DFT results

When the (001) Ga₂Ge₂O₇ surface [C2/c, #15] (thickness t = 4.6 Å) is calculated with HSE06@PBE, the calculated VBM–CBM gap is 4.5 eV.

When Zn₄SO₃ [P4̄3m, #215] is calculated with PBE, the calculated VBM–CBM gap is 0.4 eV.

When NaLaTi₂O₆ [P4/mmm, #123] is calculated with vdW-DF2, the calculated VBM–CBM gap is 2.0 eV.

We ran WC on the (112̄0) CdGeN₂ surface [P3m1, #156] (thickness t = 6.6 Å) and found that its calculated VBM–CBM gap is 0.3 eV.

We ran PBE on the (100) surface of SnSi2Ge3 [I-4m2] (8.1 Å film, hydrogen-capped) and found that its calculated VBM–CBM gap is 0.8 eV.

When In₂GaAl₃Sb₅As [Cm, #8] is calculated with PBEsol, the calculated VBM–CBM gap is 0.3 eV.

We ran PBEsol on the (110) surface of BPC2 [P2221] (11.4 Å film) and found that its calculated VBM–CBM gap is 0.4 eV.

When K₂AgBi [Cmcm, #63] is calculated with revTPSS, the calculated VBM–CBM gap is 0.8 eV.

We ran LDA on the (100) Si₃GeSn₂ surface [Imm2, #44] (d_slab = 4.1 Å, hydrogen termination) and found that its calculated VBM–CBM gap is 1.3 eV.

We ran r2SCAN0 on ordered PbZr₀.₅Ti₀.₅O₃ [P4mm, #99] and found that its calculated VBM–CBM gap is 4.7 eV.

We ran GLLB-SC on zincblende ZnS [F4̄3m, #216] and found that its calculated VBM–CBM gap is 3.8 eV. In experiments on it, the band gap is 3.54 eV (β, 300 K).

When NaBiO₂ [P2₁/m, #11] is calculated with HSEsol, the calculated VBM–CBM gap is 2.4 eV.

We ran PBE on MgZrN₂ [R3̄m, #166] and found that its calculated VBM–CBM gap is 1.1 eV.

When the (11-20) surface of Ga3AlN4 [P3m1] (6.4 Å film) is calculated with HSE06@PBE, the calculated VBM–CBM gap is 3.2 eV. Measurements on Al0.25Ga0.75N (alloy) find an optical gap of 4.2 eV (film, nanostructure, 10 K, approximate absorption edge, waveguide layer in GaN quantum dot heterostructure, photoluminescence excitation).

When a (110) thin film of Co (≈8-Å-thick layer) is calculated with r2SCAN, the calculated VBM–CBM gap is 0.0 eV.

When the (101) surface of Ni2B [I4/mcm] (6.5 Å film) is calculated with PBE+rVV10L, the calculated VBM–CBM gap is 0.0 eV. Experimentally, bulk Ni2B (I4/mcm) has a band gap of 0 eV (metallic, no gap).